formula  system  functional  remark  result
β-Si3N4 (0001) with surface densities of 6.0 nm⁻² for OH and 6.0 nm⁻² for NH  N atom (in C8H25N4Ti; bonded to H, 2 C and Ti; donating an H bond to O) of reacted Ti(NMe2)4 (turned into C8H25N4Ti (with H from the slab, on O)), areal coverage of 0.67 per square nanometer  PBEsol ΔSCF on r2SCAN+rVV10 geometries  its lab check passed, but had no case like this; the surface is metastable, as it has a lower form; other products may be lower  EB(N 1s) (adsorbate-free surface E_vac = 0, calibrated to one experimental line) 405.64 eV; EB(N 1s) − EB(substrate N 1s) 2.72 eV
Ga2O3 in the amorphous state  Ga atom (with a share of the trapped electrons; neighbours O at 1.86, 1.94, 1.98 and 2.26 Å; nearest metal Ga at 2.53 Å; 1.81 Å from the defect) at an O vacancy with one H 3.0 Å away (charge -1; as H on metal; the missing O was bonded to 3 Ga; the metals nearest to the vacant site are Ga at 1.5 Å, Ga at 1.8 Å, Ga at 2.3 Å, Ga at 3.2 Å and Ga at 3.5 Å)  HSE06 on r2SCAN geometries  such values missed their lab check; a learned potential made the glass; metals trap two of the electrons; the sign means little, as η is near 1  gallium-71 quadrupolar coupling C_Q -12.9 MHz; asymmetry parameter η of the electric field gradient tensor 0.98
an adatom of Ag on free-standing monolayer InSe  -  dielectric-dependent range-separated hybrid r2SCAN  -  stable charge state at midgap Fermi level 1 e; q_max (stable charge states) 1 e; lowest thermodynamically stable charge state -1 e
Cl/ZrN(100) with 9.5 Cl atoms nm⁻² adsorbed on the originally clean surface  0.84 nm² supercell  rev-vdW-DF2//r2SCAN+rVV10  -  work function 6.04 eV; change in work function from the unmodified surface 3.32 eV